As4Bi3SbSe4 in No. 8
functional: rev-vdW-DF2
remark: doubtful: the cell and its end members may not have kept one structure
ΔH_mix relative to BiAsSe (C2/m) and SbAsSe (C2/m): 1.190 meV/atom